Ti5Si3C (P63/mcm) by r2SCAN → smallest principal value of the phonon-limited resistivity tensor at 300 K 37.30 micro-ohm cm
LiTbMgWN4 (Pc) by r2SCAN → static dielectric constant κ 11.2
Hf3ZrB6 (hafnium zirconium boride) (Amm2) by r2SCAN → net magnetic moment μ 0.00 μB/atom
NH4In4IBr4 (P-4) by r2SCAN+rVV10 → mean refractive index change per unit pressure 96.18 10⁻³ per GPa, maximum stress-optic coefficient 118.28 per TPa, maximum M2 (longitudinal acoustic mode) 593.86 10⁻¹⁵ s³/kg, maximum Brillouin figure of merit n⁷p²/(ρv) 3165 10⁻⁹ m² s/kg
Th2Te5 (thorium telluride) (C2/m), (100) surface by r2SCAN+D4 → vacuum work function 5.41 eV
half-Heusler LiCaP (F-43m) by r2SCAN → crystallographic density Dx 1.90 g cm⁻³, E_compound − E_competing phases 90 meV per atom, cohesive energy 3.46 eV per atom
Sc2NbC3 (scandium niobium carbide) (Immm), (130) surface by r2SCAN → vacuum work function 4.46 eV
intermetallic Pt2Ag (P-3m1) by optB86b-vdW → theoretical energy band gap 0.00 eV
Ca2GaAlO5 (calcium gallium aluminum oxide) (Ima2), (310) surface by r2SCAN (remark: may be polar) → γ_surf 1.54 J/m2
V2TcC (vanadium technetium carbide) (R-3m) by r2SCAN → volume 11.5 Å³ per atom
ZnAs2Cl2 (P-3m1) by rev-vdW-DF2 → net magnetic moment μ 0.00 μB/atom
AlAs (aluminum arsenide) (P42/mnm), (100) surface by r2SCAN+rVV10 → valence band maximum below the vacuum level 5.78 eV [experimental value: AlAs (F-43m): ionisation energy = 6 eV]
Li2Ni19Si6O32 (C2/m) by HSE06 → theoretical energy band gap 4.11 eV
CsRbAl6Ge2Sb4 (Pm), temperature: 300 by Boltzmann equation in the hybrid HSE06 → HSE06 mean relative line width of the phonon modes at 300 K from the Peierls-Boltzmann equation 4.08 %, relative weight of the Wigner coherence term in κ_lat at 300 K (BTE with the HSE06 hybrid functional) 15.58 %
Ru3IrSb6As3Te3 (R3), temperature: 300, grain: 50 by Boltzmann equation in PET-MAD, on a structure that the potential relaxed and DFT didn't → average κL at 300 K (MLIP, BTE) 9.81 W/mK, lattice thermal conductivity along the most conductive direction at 300 K from the Boltzmann transport equation with a machine-learned potential 10.26 W/mK, lowest directional lattice thermal conductivity at 300 K from the Boltzmann transport equation with a machine-learning interatomic potential 9.59 W/mK, ratio of κL along the most conductive direction to that along the least conductive at 300 K (Boltzmann transport, ML interatomic potential) 1.07, directionally averaged lattice thermal conductivity κL of the isotopically pure crystal at 300 K from the phonon BTE with an ML potential 9.98 W/mK, average fractional linewidth Γ/ω at T = 300 K from the phonon BTE with an ML potential 0.32 %
PmAl2Ge2 (promethium aluminum germanide) (P-3m1) by PBEsol (remark: 4f levels left out) → theoretical energy band gap 0.00 eV